DFT results

crystal  space group  case  functional  result
Co2PdNi  Cmmm  -  GGA-PBEsol  volume 11.6 Å³/atom
dilithium metasilicate (Li₂SiO₃)  Cmc2₁, orthorhombic  -0.8% (100) biaxial strain  rigid-ion Morse (force field)  energy relative to the unstrained cell 0.598 meV/atom; mean in-plane stress, positive in tension -1.201 GPa